{"compound": "Ca4PNBr2", "space_group": "P2/m", "method": "mBEEF", "calculated band gap Eg [eV]": 2.05}
{"compound": "GaAlAg2O4", "space_group": "P-6m2", "system": "(2+2) SL", "method": "MS2", "calculated band gap Eg [eV]": 0.97}
{"compound": "Zn8SeTe7", "space_group": "P-42m", "method": "evGW0@r2SCAN", "calculated band gap Eg [eV]": 2.55}
{"compound": "ZnCd3Te4", "space_group": "Amm2", "method": "r²SCAN", "calculated band gap Eg [eV]": 1.17}
{"compound": "Ba2SrZr3O9", "space_group": "P3m1", "system": "on the lattice of Ba2SrTi3O9", "method": "DSH", "calculated band gap Eg [eV]": 6.31}
{"compound": "BaAg5", "space_group": "F-43m", "method": "r²SCAN", "calculated band gap Eg [eV]": 0.00}
{"compound": "TiHf2S4Se2", "space_group": "Cm", "method": "rVV10", "calculated band gap Eg [eV]": 0.39}
{"compound": "Y5Ge2O12", "space_group": "C2/m", "method": "HSE06", "calculated band gap Eg [eV]": 0.00}
{"compound": "CuScSe2", "space_group": "P-42_1m", "system": "keeping the ScCuS2 lattice", "method": "GW (G0W0@r2SCAN)", "calculated band gap Eg [eV]": 1.54}
{"compound": "KCuCl2", "space_group": "I-42d", "system": "+1.5% biaxial strain in the (001) plane", "method": "r2SCAN+D4", "calculated band gap Eg [eV]": 1.79}
{"compound": "L21-AlTiNi2", "method": "LDA", "calculated band gap Eg [eV]": 0.00, "experimental value": "band gap = 0 eV (Heusler, a metal, no gap)"}
{"compound": "AuK2BrCl3", "space_group": "Amm2", "method": "HSEsol", "remark": "doubtful: a missing or small moment may come from starting with too little spin, or none", "calculated band gap Eg [eV]": 0.00}
{"compound": "KRb2CsS2", "space_group": "P-4m2", "method": "LDA", "calculated band gap Eg [eV]": 1.71}
{"compound": "In2AlAsSb2", "space_group": "I-4m2", "system": "+4.5% biaxial strain in the (001) plane, other dimensions held", "method": "r²SCAN", "calculated band gap Eg [eV]": 0.00}
{"compound": "GaBNAs", "space_group": "P-6m2", "system": "+1% equibiaxial strain in (0001), other strain components zero", "method": "B3PW91", "calculated band gap Eg [eV]": 0.88}
{"compound": "IrRh2Sb", "space_group": "I4/mmm", "system": "keeping the Rh2CoSb lattice", "method": "HSE06", "calculated band gap Eg [eV]": 0.00}